formula & symmetry & system & method & remark & result \\
\hline
NiAlAsSe & R3m & on the lattice of ZnAlAsSe & BEEF-vdW & doubtful & magnetic moment per atom 0.30 μB/atom \\
Co7Nb2 & C2/m & at a pressure of 5 GPa & PET-OMat-S (machine-learned potential) & - & volume 11.7 Å^3/atom \\
LaSn2TaO6 & Fm-3m & - & DFT (PBEsol) & - & volume 15.7 Å^3/atom \\
KLi2LaI6 & R3 & - & HSE06 hybrid DFT & - & computed minimum direct band gap 4.498 eV \\
Mo2Y5Se12 & C2/m & - & r2SCAN meta-GGA & - & ρ_calc 5.296 g/cm^3; ⟨dNN⟩ 2.674 Å; unit-cell edge length a 15.55 Å; unit-cell edge length b 7.235 Å; unit-cell parameter c 9.269 Å; β (conventional cell) 107.7 degrees \\
CTe2 (carbon ditelluride) & P42/mnm & at a pressure of 1 GPa & r2SCAN+D3(BJ)-ATM & - & computed minimum direct band gap 1.455 eV \\
Pt5NiAu4 & P4/mmm & - & PBEsol+SOC & - & magnetic moment per atom 0.13 μB/atom \\
C8H10 & P21/c & at a pressure of 4 GPa & SCC-DFTB+LJ (tight binding) & doubtful & directionally averaged hole effective mass (harmonic mean) 8.904 m₀ \\